First-principles data

Crystal & System & Functional & Remark & Average S-Ni ICOHP for added S at an fcc hollow site bonded to 3 Ni [eV] & Average ICOBI(S–Ni) (added S at fcc site, bound to 3 Ni) \\
\hline
initially bare Ni(111), after adsorbing 6.4 S per nm² & 0.62 nm² cell & r²SCAN+rVV10 & from a provisional projection; its electronic state is in doubt & -2.82 & 0.47 \\